Simulation summary

When S solute at the Σ5(210)[001] STGB in bcc W (solute in its most stable interstitial site, area per solute 0.90 nm²) is calculated with DFT (r2SCAN) (remark: this method missed its lab check), the ΔE_seg (bulk W substitutional reference, negative = exothermic segregation) is -2.71 eV.